Computed values

r²SCAN run on Mn-Co-Al compound Mn2CoAl (space group P4mm) finished: bare intraband plasma frequency ħω_p = 3.77 eV, smallest eigenvalue of the unscreened plasma frequency tensor = 2.61 eV, lowest bulk plasmon energy = 16.53 eV, solar absorptance αs (opaque) = 49 %, daylight transmittance of a 10 nm film = 23 %, hyperbolic spectral bandwidth Δ(ħω) = 0.00 eV
r²SCAN run on gamma-Ga (space group Cmcm) finished: bare intraband plasma frequency ħω_p = 5.92 eV, smallest eigenvalue of the unscreened plasma frequency tensor = 4.52 eV, lowest bulk plasmon energy = 13.81 eV, −Re(ε)/Im(ε) at a wavelength of 633 nm = 1.3, solar absorptance αs (opaque) = 15 %, daylight transmittance of a 10 nm film = 8 %
r²SCAN run on Pt8Zn2Ge (platinum zinc germanide) (space group C2/m) finished: bare intraband plasma frequency ħω_p = 3.74 eV, smallest eigenvalue of the unscreened plasma frequency tensor = 3.53 eV, lowest bulk plasmon energy = 22.33 eV, −Re(ε)/Im(ε) at a wavelength of 633 nm = 0.27, solar absorptance αs (opaque) = 36 %, daylight transmittance of a 10 nm film = 20 %
r²SCAN run on Sr-Y-Ag compound SrYAg2 (space group P4/mmm) finished: bare intraband plasma frequency ħω_p = 4.77 eV, smallest eigenvalue of the unscreened plasma frequency tensor = 4.33 eV, lowest bulk plasmon energy = 10.83 eV, −Re(ε)/Im(ε) at a wavelength of 633 nm = 0.28, solar absorptance αs (opaque) = 40 %, daylight transmittance of a 10 nm film = 51 %
r²SCAN run on Ir-Zn-Ga compound Ir3Zn2Ga2 (space group R-3m) finished: bare intraband plasma frequency ħω_p = 5.13 eV, smallest eigenvalue of the unscreened plasma frequency tensor = 4.52 eV, lowest bulk plasmon energy = 19.20 eV, −Re(ε)/Im(ε) at a wavelength of 633 nm = 0.45, solar absorptance αs (opaque) = 34 %, daylight transmittance of a 10 nm film = 27 %
r²SCAN run on Cu3Au2Zn4 (space group C2/m) finished: bare intraband plasma frequency ħω_p = 8.54 eV, smallest eigenvalue of the unscreened plasma frequency tensor = 8.02 eV, −Re(ε)/Im(ε) at a wavelength of 633 nm = 1.8, solar absorptance αs (opaque) = 19 %, daylight transmittance of a 10 nm film = 36 %, hyperbolic spectral bandwidth Δ(ħω) = 0.00 eV
r²SCAN run on Mg-Pt-Zn compound MgPt2Zn2 (space group C2/m) finished: bare intraband plasma frequency ħω_p = 7.05 eV, smallest eigenvalue of the unscreened plasma frequency tensor = 6.69 eV, lowest bulk plasmon energy = 15.71 eV, −Re(ε)/Im(ε) at a wavelength of 633 nm = 0.71, solar absorptance αs (opaque) = 32 %, daylight transmittance of a 10 nm film = 36 %
r²SCAN run on LaSb2O6 (space group P-31m) finished: bare intraband plasma frequency ħω_p = 1.92 eV, smallest eigenvalue of the unscreened plasma frequency tensor = 0.16 eV, lowest bulk plasmon energy = 1.04 eV, onset of interband transitions = 1.77 eV, width of the transparent window on the high-energy side of the plasmon = 0.72 eV, solar absorptance αs (opaque) = 83 %